CoCu3 in Pmmn, No. 59 by EAM (force field) (remark: not the ground state) → min. optical phonon freq. at Γ (imag. as negative) 105.4 1/cm
C4H12F4O2S2Sn2 in P-1 by r²SCAN+D3(BJ) → min. optical phonon freq. at Γ (imag. as negative) 51.75 1/cm
Pt4In3Tl in Fmmm, No. 69 by GGA-PBEsol → min. optical phonon freq. at Γ (imag. as negative) 31.04 1/cm
C6N6O3 in P21/c, No. 14 by HSE06+D3(BJ) → min. optical phonon freq. at Γ (imag. as negative) 22.42 1/cm
Y2MoCo2 in Immm, No. 71 by PET-OMat-S (machine-learned potential) → min. optical phonon freq. at Γ (imag. as negative) 120.6 1/cm
KNaLiAg3P2 in R3m, No. 160 by PET-MAD-S 1.6+D3(BJ) (machine-learned potential) → min. optical phonon freq. at Γ (imag. as negative) 35.22 1/cm
Y5Zn3 in P63/mcm by SevenNet-0 (machine-learned potential) → min. optical phonon freq. at Γ (imag. as negative) -37.31 1/cm
C22H14N2 in P21/c, No. 14 by r²SCAN+D3(BJ) → min. optical phonon freq. at Γ (imag. as negative) 38.38 1/cm
NbV3Ge8 in Immm, No. 71 by PET-OMat-S (machine-learned potential) → min. optical phonon freq. at Γ (imag. as negative) 107.1 1/cm
IrSnTe4 in P2/m, No. 10 by rVV10 → min. optical phonon freq. at Γ (imag. as negative) 65.59 1/cm
COS in R3m, at 1 GPa by rVV10 → min. optical phonon freq. at Γ (imag. as negative) 126.0 1/cm
LaAuIn5 in P4/mmm, No. 123 by HSE06 hybrid DFT → min. optical phonon freq. at Γ (imag. as negative) 56.09 1/cm
NaSc2BiO6 in R3, No. 146 by SevenNet-0 (machine-learned potential) → min. optical phonon freq. at Γ (imag. as negative) 129.3 1/cm
CaH2Te2 in P-3m1, No. 164 by rVV10 → min. optical phonon freq. at Γ (imag. as negative) 71.00 1/cm
Ti2CSb in P63/mmc, No. 194 by PET-OMat-S (machine-learned potential) → min. optical phonon freq. at Γ (imag. as negative) 79.81 1/cm
cubic perovskite NaNbO3, under 2 GPa by r2SCAN meta-GGA → min. optical phonon freq. at Γ (imag. as negative) -176.9 1/cm
Li3AgSc4Se8 in P-3m1, No. 164 by PET-OMAD-S (machine-learned potential) → min. optical phonon freq. at Γ (imag. as negative) 48.41 1/cm
Ta2VMo5 in I4/mmm by GGA-PBEsol → min. optical phonon freq. at Γ (imag. as negative) 134.3 1/cm
KNaBeGeBr6 in R3, No. 146 by PET-MAD-S 1.6+D3(BJ) (machine-learned potential) → min. optical phonon freq. at Γ (imag. as negative) 29.74 1/cm
Sn2ZnO2Cl2 in C2/m, No. 12 by SevenNet-l3i5 (machine-learned potential) → min. optical phonon freq. at Γ (imag. as negative) 52.67 1/cm
Cd6InSb in I4/mmm by GGA-PBEsol → min. optical phonon freq. at Γ (imag. as negative) 23.12 1/cm
In2Ge2O7 in P43212, No. 96, cell parameters taken from Y2Ge2O7 by GGA-PBEsol → min. optical phonon freq. at Γ (imag. as negative) 51.54 1/cm
CdHg3Se2Te2 in Cmm2, No. 35 by PET-MAD-S 1.6+D3(BJ) (machine-learned potential) → min. optical phonon freq. at Γ (imag. as negative) 12.79 1/cm
In3AlAs2Sb2 in Pmm2, No. 25 by GGA-PBEsol → min. optical phonon freq. at Γ (imag. as negative) 32.08 1/cm